Simulation summary

Task: estimate the HSE06@PBE result for an ordered Hf0.5Zr0.5O2(110) slab in I4_1/a (7.1 Å film).
Answer: valence band maximum below the vacuum level 6.88 eV